First-principles data

Within DD-PBE0 on HSE06 geometries, a Mo interstitial defect (Moᵢ) in 4H-silicon carbide (4H polytype, charge +2, spin 1, about Cs symmetry, nucleus: Mo with 6 C at 2.13 to 2.30 Å and 6 Si at 2.20 to 2.57 Å, part of the defect and with the most spin) (remark: not checked against measurements; the ground state is unsure) is found to have an eQV_zz/h for ⁹⁵Mo of -3.44 MHz.
A surface Al atom (bonded to 3 N, and to I of the adsorbate; level with the adsorbate-free surface's top heavy atom) beside reacted SiH2I2 (split into H2ISi (on Al and N) and I (on Al)) on clean AlN(101̄0) slab (coverage 1.08 per nm²) was studied in HSE06 ΔSCF on r2SCAN+rVV10 geometries (remark: its lab check passed, but had no case like this; its calibration, in a metal, may not carry over; other products may be lower), where its Al 2p3/2 BE (vs. E_vac of the adsorbate-free surface, one-point calibration to experiment) equals 78.62 eV.
near-interfacial O_i defect in an a-Al₂O₃/a-InGaZnO₄ stack (1.5 Å into the amorphous InGaZnO4 from interface 2, bonded to 1 In + 2 O at charge +2, bonded to 1 Al + 1 Ga + 1 In + 1 Zn at charge -2) was studied in TASK (remark: one site in one model; its depth differs with its charge; the same calculation in HSE06 missed its lab check), where its effective U for charge state 0 equals 0.14 eV.
Within rev-vdW-DF2, SiH₂CH₃ adsorbed on Si-terminated TaSi₂(101̄2) precovered with 15.7 F per nm² (1.53 nm² cell) (remark: the surface itself rearranges; the layer rearranges into a lower form than its reference; the layer has a lower arrangement that the search missed; the search may have missed a lower arrangement of the layer; may include a further rebuilding of the surface) is found to have a net Bader charge of the adsorbate of 0.29 e, a change in work function due to adsorption of -0.37 eV and an ω_max of the adsorbate (harmonic) of 3062 cm⁻¹.
Within binary-encounter-Bethe (BEB) theory on G0W0 levels//ωB97X-D3(BJ), gaseous ZnCl2(PMe3) (name: dichloro(trimethylphosphine)zinc) (remark: this method missed its lab check) is found to have a maximum total electron ionization cross section σ_max of 22.6 Å².
Within rev-vdW-DF2, Cl on S's site beside Cl on S's site in the same plane in free-standing monolayer 2H-MoS2 (remark: a lower bound, as the guest's own compounds aren't counted; not checked against measurements) is found to have a formation energy in charge state 0, Mo-rich conditions, with Cl in equilibrium with Cl₂ gas of -0.68 eV and a formation energy in charge state 0, S-rich conditions, with Cl in equilibrium with Cl₂ gas of 1.99 eV.
Within ωB97X-D3(BJ), Pt(CH₃)I(CO)₂ + HI → PtI₂(CO)₂ + CH₄ (gas-phase protonolysis) is found to have a R_Pt–C (reacting bond in reactant 1) of 2.08 Å, a Mayer bond order in reactant 1 of the Pt–C bond involved in the reaction of 0.87, a first reactant's Hirshfeld charge on platinum of 0.26 e, a r(H-I) for the reacting bond of reactant 2 of 1.61 Å and a MBO of the reacting H–I bond in reactant 2 of 0.99.
A Zn atom (bonded to 5 O; 3.35 Å from the defect) at interstitial H (charge -1; as H on metal; nearest metals Ga at 1.6 Å, Ga at 1.6 Å, Ga at 2.5 Å, Ga at 3.1 Å and Ga at 3.3 Å) in amorphous phase of In-Ga-Zn-O with 1:4:1 cation stoichiometry was studied in LAK on r2SCAN geometries (remark: such values missed their lab check; a learned potential made the glass; usually not the lowest form at this charge; includes a lasting rearrangement of the glass; the sign means little, as η is near 1), where its electric quadrupole interaction constant C_Q(⁶⁷Zn) equals -14.4 MHz.
chd adsorbed on Rh(111) precovered with 1.9 acac per nm² (1.57 nm² cell, acac: acetylacetonate, chd: 1,3-cyclohexadiene) was studied in r2SCAN+rVV10//rev-vdW-DF2 (remark: the same calculation in rev-vdW-DF2 missed its lab check on clean surfaces; the slab's lower magnetic state isn't used; the clean surface's cell may differ in width), where its change in adsorption energy relative to the clean surface (positive = weaker binding) equals 0.36 eV.
Within r2SCAN+rVV10, the etch step (*Ge)2(*GeBr)GeBr + NH3(g) → (*Ge)2(*GeBr)Ge(NH2) + HBr(g) (NH3 replacing Br) on Ge(100)-(2×1), with one Br on each dimer atom (1.28 nm² cell) is found to have an interatomic distance between the newly bonded Ge and N atoms in the product of 1.83 Å.
The band of the scissor of NH2 bonded to Ga (one mode per cell) at the reacting site after the step N-H* + SiMe3(NMe2) → N-SiMe3* + HNMe2 on saturated GaN(101̄0) with one Ga–NH₂ bond per topmost Ga and one N–H bond per topmost N (1.0 nm² cell) was studied in DFT-PBEsol (remark: not checked against measurements; another conformer than in r2SCAN+rVV10; the product may have lower forms; rough, from few k-points), where its IR intensity per cell summed over both in-plane directions equals 0.2 km/mol.
A gain peak (mostly the C-H stretch of CH bonded to two O) in the infrared difference spectrum (after less before, reacting groups only, field normal to the surface, 20 cm-1 line width) of the step O-HfCl3* + HCOOH → O-HfCl2(O2CH)* + HCl (earlier: HfCl4 binds at O-H and loses Cl as HCl) on hydroxylated α-cristobalite SiO₂(101) (single silanols, 4.9 OH/nm²) (1.6 nm² cell) was studied in r2SCAN+rVV10 (remark: such values missed their lab check in r2SCAN+rVV10; the product may have lower forms), where its harmonic vibrational frequency equals 3067 cm⁻¹.
An ordered monolayer of the thiol C11H25NS (R-SH → RS* + ½ H2, R = 11-aminoundecyl) on clean molybdenum (110) surface (4.77 molecules per nm², 1 per cell) was studied in optB88-vdW on rev-vdW-DF2 geometries (remark: not checked against measurements), where its per-molecule reaction energy ΔE_r (from the uncoated surface and gaseous reactant, ΔE_r < 0 favorable) equals -3.74 eV.
the transition state of the gas-phase protolysis TaCp(CO)4 + HBr → TaBr(CO)4 + CpH (singlet path) was studied in ωB97X-D3(BJ), where its length of the breaking Ta–C bond equals 2.35 Å, its Ta–C Mayer BO (bond being broken) equals 1.84, its length of the breaking H–Br bond equals 2.09 Å, its H–Br Mayer BO (bond being broken) equals 0.30, its Ta···Br separation in the nascent bond equals 3.65 Å and its Mayer bond order of the developing tantalum–bromine bond equals 0.20.
Within ωB97X-D3(BJ), the gas-phase ligand exchange AlHCl2 + BH3 → AlH2Cl + BH2Cl is found to have a S(products) − S(reactants) at 298 K and 1 bar of 10.8 J/(mol K) and a zero-point energy correction to the reaction enthalpy of -1.2 kJ mol⁻¹.
An O atom (bonded to 3 Hf at 2.07 to 2.20 Å and 1 In at 2.45 Å; 2.5 Å from the defect's centre; 0.6 Å into the amorphous HfO2 from the interface) at an O vacancy (charge 0; 2.0 Å into the amorphous HfO2 from the interface) in a stack of amorphous HfO₂ film on amorphous InGa₃Zn₂O₈ was studied in r2SCAN ΔSCF on HSE06 geometries (remark: atoms' shifts narrowly missed their lab check; one small model of the interface; this charge may be bound only by the small cell), where its O 1s core-level shift with respect to the mean binding energy in the interior of a-HfO₂ without the defect equals 0.69 eV.
Within r2SCAN+rVV10, an O atom (in CH2O; bonded to C, and to Si of the surface) of reacted HCHO (inserted into a surface Si-Si bond) on Si(100)-(2×1), with one OH and one H on each dimer, and every OH on the same side of the row (coverage 0.85 per nm²) (remark: the surface is metastable, as it has a lower form; other products may be lower) is found to have a r(O-C) of 1.42 Å, an O–Si bond length to the surface of 1.64 Å and a Δz above the uppermost heavy atom of the adsorbate-free surface of -0.3 Å.
Mg on Hf's site next to Nb on Hf's site in monoclinic HfO2 [P21/c] (in its lowest form at each charge) was studied in DFT (r2SCAN) (remark: the supercell may bias an open shell's anisotropy; not checked against measurements), where its lowest principal value of the defect elastic dipole, q = -2, Fermi energy at the valence-band maximum (expansion positive) equals -4.8 eV, its elastic dipole tensor, middle principal component, q = -2, E_F at VBM, positive if the defect expands the lattice equals -0.5 eV and its largest eigenvalue of the defect force-dipole tensor at charge -2, with the Fermi level at the valence band edge (positive when the defect expands the lattice) equals 5.8 eV.
A Ga atom (neighbours O at 1.84, 1.88, 1.96, 1.96 and 2.02 Å; nearest metal Ga at 2.97 Å; 2.41 Å from the defect) at interstitial H (charge +1; as a hydroxyl; nearest metals Ga at 2.4 Å, Ga at 2.4 Å, Ga at 2.5 Å, Ga at 2.5 Å and Ga at 2.6 Å) in amorphous-phase Ga₂O₃ was studied in LAK ΔSCF on r2SCAN geometries (remark: not checked against measurements; a learned potential made the glass; without the cell's charged background, about 0.2 eV higher per unit of positive charge), where its gallium 2p core-level binding energy minus its mean value in the film without defects equals 0.05 eV.
RuO₄ adsorbed on bare hexagonal La₂O₃(0001) (coverage 0.83 per nm², intact) was studied in r2SCAN+rVV10, where its net Bader charge of the adsorbate equals -0.34 e and its E_vac(after adsorption) − E_vac(before adsorption) equals 0.68 eV.
An Ir dopant on a Mg site (IrMg) in ordered Mg₀.₂₅Zn₀.₇₅Se [P4̄3m, no. 215] (an ordered alloy) was studied in r2SCAN with HSE06 band edges (remark: a charge may not be stable), where its highest stable defect charge state equals 3 e.
Within ωB97M-V/C-PCM//B3LYP-D4 with no outer waters, the binding of C₆H₄O₂²⁻ to [Pb(C₆H₄O₂)(H₂O)₂] in water to give [Pb(C₆H₄O₂)₂]²⁻ and 2 H₂O (ligand, in any protonation state: catecholate) (remark: the same calculation in ωB97M-V/SMD missed its lab check) is found to have a log10 of the stability constant at 25 °C of 21.9.
Within RPBE on rescaled rev-vdW-DF2 geometries, subsurface interstitial Cl under the Ru(10-11) surface (1.5 Cl atoms/nm², most stable site 2.15 to 4.3 Å deep) (remark: the same calculation in rev-vdW-DF2 missed its lab check on pure metals; metastable, as a structure with a displaced host atom lies over 1 eV lower) is found to have a reaction energy for HCl(g) → Cl(absorbed) + ½ H₂(g) (negative if exothermic) of 7.39 eV and a relative energy (on-surface chlorine taken as zero) of 8.72 eV.
the gas-phase dissociative ionization e⁻ + ScCl2(OiPr) → ScCl(OiPr) + Cl⁺ + 2 e⁻ was studied in CCSD(T)//ωB97X-D3(BJ) (remark: not checked against measurements), where its thermochemical reaction threshold ΔE(0 K) equals 18.22 eV.